crystal, symmetry, system, method, result
Zr2Sn3Se10, C2/m, -, HSE12s, calculated smallest direct gap 1.486 eV
YGaI4, C2/m, -, r2SCAN+rVV10, volume 39.9 Å³/atom
ordered In0.5Ga0.5N, -, "(100) slab, thickness ≈ 8 Å, indexed as {11-20} in the underlying hexagonal cell, Y substituted for the outermost In", HSE06, electron affinity 2.34 eV
Sc4TiN4, I4/m, -, OFR2, density of states within about 0.2 eV of the Fermi level 0.411 states/eV per atom
MgLaYAg, P4mm, -, r²SCAN, volume 27.4 Å³/atom
cadmium diarsenide (CdAs2), Pna21, "(110)-oriented surface, slab thickness = 9.9 Å", PET-OMAD-S+D3(BJ) (machine-learned potential), surface energy 0.64 J/m2
ScPoBr, Pmmn, "Po(Br)^{×} center, 24-atom supercell", r2SCAN+D3(BJ), mean outward shift of the defect site's first shell of neighbours -0.037 Å; largest shift of a host atom 0.051 Å
Ca2AgAuAs2, P-6m2, "(11-20) surface, 4.4 Å film", r²SCAN, ionization energy 4.07 eV